Formula & Space group & Theory & Computed band gap [eV] \\
\hline
AgAl$_{3}$Th$_{2}$ & P6/mmm, #191 & r2SCAN & 0.00 \\